an As vacancy near the interface of Al2O3 on As-terminated GaAs(001), 6.5 Å into the GaAs from interface 1, the upper As-terminated (001) face of GaAs against Al2O3, at a site bonded to 4 Ga / HISS (remark: one site in one model; not converged with the cell's size; the same calculation in HSE06 missed its lab check) / energy of the +1/-1 transition level relative to the valence-band edge of GaAs 0.96 eV
As_Ga centre near the interface of HfO2-capped GaAs(110), 7.1 Å into the GaAs from interface 2, lower (110) GaAs surface against HfO2, 4 As nearest neighbours / HSE06 (remark: one site in one model; this method missed its lab check) / energy of the +2/+1 transition level relative to the valence-band edge of GaAs 0.38 eV / (+2/+1) charge transition level below the CBM of GaAs 0.86 eV / Et − Ev (+2/+1), a-HfO2 3.58 eV / separation between the amorphous HfO2 conduction-band edge and the +2/+1 trap level, EC − Et 1.98 eV / energy of the +1/0 transition level relative to the valence-band edge of GaAs 0.75 eV / (+1/0) charge transition level below the CBM of GaAs 0.50 eV